[ωB97X-D3(BJ)] gas-phase proton-transfer reaction ScH2Br + H2 → ScH3 + HBr: r(Sc–H) for the bond formed in the first product = 1.82 Å, Mayer bond order of the new Sc-H bond in the first product = 0.96, Hirshfeld partial charge on the Sc atom of the first product = 0.73 e, length of the newly formed H–Br bond in the second product = 1.42 Å, MBO(H–Br) for the new bond in the second product = 0.99